DFT results

r2SCAN run on LaAuO2 (space group P63/mmc) finished: in-plane (ab) electron effective mass = 0.40 m_0, effective mass of electrons along the crystallographic c axis = 1.2 m_0